Computed values

| Crystal | System | Method | Remark | Result |
|---|---|---|---|---|
| dimerized Ge(100)-(2×1) with one terminal Ge-H bond per dimer atom | etch step F2(g) → F (on a further Ge) + F (on the site's own Ge), with none of the surface's bonds parted, though Ge-Ge is stretched to 3.0 Å (the first reaction of F2 near the Ge-Ge back bond of (*Ge)2GeF2; once the site has reacted with 1 HF), 1.28 nm² cell | r²SCAN+rVV10 | its k-points omit Γ, so the gap may be too wide | highest occupied level of the slab relative to the vacuum level before reaction -5.26 eV; vacuum-aligned LUMO level of the starting slab -3.79 eV |
| α-cristobalite SiO2(101) with a single-silanol density of 4.9 nm⁻² | reaction Mg-O-H* + TiCl4 → Mg-O-TiCl3* + HCl (next cycle's ligand exchange; following O-H* + MgCp2 → O-Mg(C5H5)* + CpH and then O-Mg(C5H5)* + H2O → O-Mg(OH)* + CpH; the grafted Mg is bonded to two O and one OH of the surface), 1.63 nm² cell | r²SCAN+rVV10 | the reference surface relaxed to a lower form; the starting fragment isn't quite the equation's | highest occupied level of the slab relative to the vacuum level before the reaction -7.02 eV; E_LUMO − E_vac of the slab before reaction -1.29 eV; change in outward dipole moment per cell from the initial surface to the transition state -0.75 e Å |